DFT results

Task: estimate the HSEsol result for trigonal ordered GaTe0.5Se0.25S0.25 (space group P3m1) (P3m1-ordered, unlike-pair fraction 12%) (remark: doubtful: it includes the strain energy of another functional's geometry).
Answer: relative energy vs. the P3m1 ordering with 25% heteroatomic pairs 0.146 meV per atom

Task: estimate the PET-OMAD-S (machine-learned potential) result for trigonal ordered Ga0.5Al0.5N (space group P3m1) (P3m1-ordered, unlike-pair fraction 50%).
Answer: relative energy vs. the P3m1 ordering with 25% heteroatomic pairs -0.052 meV per atom

Task: estimate the r²SCAN result for trigonal ordered GaTe0.25Se0.5S0.25 (space group P3m1) (P3m1-ordered, unlike-pair fraction 0%) (remark: doubtful: it includes the strain energy of another functional's geometry).
Answer: relative energy vs. the P3m1 ordering with 25% heteroatomic pairs -0.212 meV per atom

Q: What does MS2 give for SnSiC2 (space group P3m1) (P3m1 order with 38% unlike pairs) (remark: doubtful: it includes the strain energy of another functional's geometry)?
A: The relative energy vs. the P3m1 ordering with 25% heteroatomic pairs is -6.801 meV per atom.

Q: What does GFN1-xTB (tight binding) give for Ga5Al3As8 (space group P3m1) (P3m1 order with 12% unlike pairs)?
A: The relative energy vs. the P3m1 ordering with 25% heteroatomic pairs is 6.744 meV per atom.

Task: estimate the BLYP result for trigonal ordered In0.5Ga0.5N (space group P3m1) (P3m1-ordered, unlike-pair fraction 50%) (remark: doubtful: it includes the strain energy of another functional's geometry).
Answer: relative energy vs. the P3m1 ordering with 25% heteroatomic pairs 0.670 meV per atom

Task: estimate the PBEsol result for trigonal MoSiC2 (space group P3m1) (P3m1-ordered, unlike-pair fraction 38%) (remark: doubtful: it includes the strain energy of another functional's geometry).
Answer: relative energy vs. the P3m1 ordering with 25% heteroatomic pairs 64.60 meV per atom

Q: What does PBE give for trigonal ordered Mg0.375Zn0.625O (space group P3m1) (P3m1-ordered, unlike-pair fraction 12%) (remark: doubtful: it includes the strain energy of another functional's geometry)?
A: The relative energy vs. the P3m1 ordering with 25% heteroatomic pairs is 1.099 meV per atom.

Q: What does PBE give for trigonal ordered Ga0.375Al0.625N (space group P3m1) (P3m1-ordered, unlike-pair fraction 38%) (remark: doubtful: it includes the strain energy of another functional's geometry)?
A: The relative energy vs. the P3m1 ordering with 25% heteroatomic pairs is -0.056 meV per atom.

Task: estimate the PET-OMAD-S (machine-learned potential) result for orthorhombic HfTaCN (space group Pmm2).
Answer: relative energy vs. the P3m1 ordering with 25% heteroatomic pairs -4.293 meV per atom

Q: What does PBEsol give for trigonal TaSiC2 (space group P3m1) (P3m1-ordered, unlike-pair fraction 38%)?
A: The relative energy vs. the P3m1 ordering with 25% heteroatomic pairs is 46.04 meV per atom.

Task: estimate the PET-OMAD-S (machine-learned potential) result for trigonal ordered Mg0.5Zn0.5O (space group P3m1) (P3m1-ordered, unlike-pair fraction 50%).
Answer: relative energy vs. the P3m1 ordering with 25% heteroatomic pairs -3.795 meV per atom

Task: estimate the HSE06 result for HgZnSe2 (space group P3m1) (P3m1 order with 12% unlike pairs) (remark: doubtful: it includes the strain energy of another functional's geometry).
Answer: relative energy vs. the P3m1 ordering with 25% heteroatomic pairs 0.274 meV per atom

Q: What does PBE+D3(BJ) give for hexagonal ordered CdS0.5Te0.5 (space group P63mc) (P3m1-ordered, unlike-pair fraction 50%)?
A: The relative energy vs. the P3m1 ordering with 25% heteroatomic pairs is 2.444 meV per atom.

Task: estimate the Stillinger-Weber (force field) result for trigonal ordered Hg0.5Zn0.5S (space group P3m1) (P3m1-ordered, unlike-pair fraction 38%).
Answer: relative energy vs. the P3m1 ordering with 25% heteroatomic pairs -0.258 meV per atom

Q: What does PBE give for trigonal HfSiC2 (space group P3m1) (P3m1-ordered, unlike-pair fraction 38%)?
A: The relative energy vs. the P3m1 ordering with 25% heteroatomic pairs is 24.17 meV per atom.